{"compound": "Fr(NH3)2NH2", "space_group": "C2221", "method": "r2SCAN", "r2SCAN gap without the coupling [eV]": 2.53}